DFT results

Calculations on EuTc₂O₈ (europium technetium oxide) (space group P-3m1, No. 164) with r2SCAN+rVV10 yield an electrons per atom (filled shells, Eu 5d) of 0.8, a band centre from the Fermi level (filled shells, Eu 5d) of -5.90 eV, an electrons per atom (filled shells, Eu 4f) of 6.5, a band centre from the Fermi level (filled shells, Eu 4f) of -0.27 eV, an electrons per atom (filled shells, Tc 4d) of 4.2 and a band centre from the Fermi level (filled shells, Tc 4d) of -7.35 eV. Calculations on the Pt-Cu-Sn compound Pt₃CuSn (space group C2/c, No. 15) with DFT-r2SCAN yield a mean interband ε2 from 800 to 2500 nm of 32.